Calculated properties

According to r²SCAN molecular dynamics, one impact of a neutral 50 eV Ar atom on bare m-HfO2(-111) surface (incident at 55° from the normal, on a line that passes 1.49 Å from O 0.6 Å below the top and 0.70 Å from Hf 0.9 Å below the top, slab at 0 K) (remark: not checked against measurements; one trajectory, not a mean) has a kinetic energy of the reflected Ar of 16.94 eV, a share of its energy that the reflected Ar keeps of 33.9 %, an exit angle of the reflected Ar (from the normal) of 34 degrees and a scattering angle of the reflected Ar (from its incident direction) of 122 degrees.

According to r²SCAN molecular dynamics, one impact of a neutral 25 eV Ar atom on W(110) surface, bare before 14.2 O per nm² were added (incident along the normal, aimed at a point 0.1 Å from the highest W atom, on a line that passes 1.59 Å from O 1.2 Å above the top and 1.61 Å from O 1.2 Å above the top, slab at 0 K) (remark: not checked against measurements; one trajectory, not a mean) has a kinetic energy of the reflected Ar of 8.38 eV, a share of its energy that the reflected Ar keeps of 33.5 %, an exit angle of the reflected Ar (from the normal) of 10 degrees and a scattering angle of the reflected Ar (from its incident direction) of 170 degrees.